According to SevenNet-0 (machine-learned potential), orthorhombic Co3Cu (Pmmn, #59) has a formation energy of 0.09 eV per atom.
According to HSE06, the (010) monoclinic K2HOCl surface (P2_1/m, #11) (8.3 Å film) has a calculated smallest direct gap of 4.895 eV.
According to r2SCAN, monoclinic Sc6As2S (C2/m, #12) has a volume of 20.4 Å³ per atom.
At the OFR2 level, Si incorporated on the Pd sublattice (site 1 of 2) in D022 NbPd3 (I4/mmm, #139) (3.7% Si) shows a density of states within about 0.4 eV of the Fermi level of 0.510 states/eV per atom.
At the r2SCAN level, the (11-20) hexagonal BaNi3 surface (P6_3/mmc, #194) (10.2 Å film) shows a work function of 2.93 eV.
At the r²SCAN+rVV10 level, D019 MoCo3 (P6_3/mmc, #194) shows a density of states within about 0.4 eV of the Fermi level of 0.697 states/eV per atom, a spin polarisation near the Fermi level of 2.72 % and a largest spin moment on one atom of 0.800 μB.
According to LDA, tetragonal PdAuIn4 (P4/mmm, #123) (remark: doubtful: it includes the strain energy of another functional's geometry) has a formation energy of -0.35 eV per atom.
According to HISS, O incorporated on the F sublattice (site 1 of 2) in orthorhombic WHg2TlF6 (Immm, #71) (1 in 18) has a density of states within about 0.4 eV of the Fermi level of 0.189 states/eV per atom.